According to DFT (r2SCAN), orthorhombic ordered CdSn0.5Ge0.5As2 (Aem2) has an energy difference ΔE with respect to the I-42m ordered configuration of -3.020 meV per atom.
At the DFT (PBEsol) level, monoclinic TiLi2Ag2S4 (Cm) shows an energy difference ΔE with respect to the I-42m ordered configuration of -25.71 meV per atom.
At the DFT (r2SCAN) level, orthorhombic Ga2MgGeN4 (Amm2) shows an energy difference ΔE with respect to the I-42m ordered configuration of 112.9 meV per atom.
According to mBEEF, monoclinic ZrCu2BeS4 (C2) (remark: doubtful: it includes the strain energy of another functional's geometry) has an energy difference ΔE with respect to the I-42m ordered configuration of -4.955 meV per atom.
According to DFT (r2SCAN), orthorhombic HgLi2SiSe4 (Ama2) has an energy difference ΔE with respect to the I-42m ordered configuration of 5.625 meV per atom.
According to DFT-LDA, AgCd2AlSe4 (Pmm2) (remark: doubtful: it includes the strain energy of another functional's geometry) has an energy difference ΔE with respect to the I-42m ordered configuration of 54.60 meV per atom.
According to hybrid DFT (HSE06), tetragonal AgLi2NaI4 (I-4) has an energy difference ΔE with respect to the I-42m ordered configuration of -1.263 meV per atom.
According to PET-OMat-S (machine-learned potential), monoclinic Sn4SbAs2 (C2) has an energy difference ΔE with respect to the I-42m ordered configuration of 16.41 meV per atom.
According to DFT-LDA, triclinic HfCdCu2Se4 (P1) (remark: doubtful: it includes the strain energy of another functional's geometry) has an energy difference ΔE with respect to the I-42m ordered configuration of 65.81 meV per atom.
According to RPA@r2SCAN, MnFe3N4 (Amm2) has an energy difference ΔE with respect to the I-42m ordered configuration of -4.535 meV per atom.
At the hybrid DFT (HSE06) level, LiHg2TlTe4 (Ama2) (remark: doubtful: it includes the strain energy of another functional's geometry) shows an energy difference ΔE with respect to the I-42m ordered configuration of 4.886 meV per atom.
According to PBEsol+D3(BJ), tetragonal PbCdRb2Te4 (P4/nbm) (remark: doubtful: it includes the strain energy of another functional's geometry) has an energy difference ΔE with respect to the I-42m ordered configuration of 2.053 meV per atom.
According to SevenNet-l3i5 (machine-learned potential), orthorhombic Cu4Lu3YC4 (Amm2) has an energy difference ΔE with respect to the I-42m ordered configuration of 0.086 meV per atom.
According to DFT (PBEsol), monoclinic ordered Mg0.25Hg0.5Zn0.25Se (C2) has an energy difference ΔE with respect to the I-42m ordered configuration of -2.050 meV per atom.
At the vdW-DF3-opt1 level, MgLi2SiS4 (Aem2) (remark: doubtful: it includes the strain energy of another functional's geometry) shows an energy difference ΔE with respect to the I-42m ordered configuration of 149.7 meV per atom.
According to SCAN+rVV10, Hg3ZnTe4 (Pmm2) (remark: doubtful: it includes the strain energy of another functional's geometry) has an energy difference ΔE with respect to the I-42m ordered configuration of 1.858 meV per atom.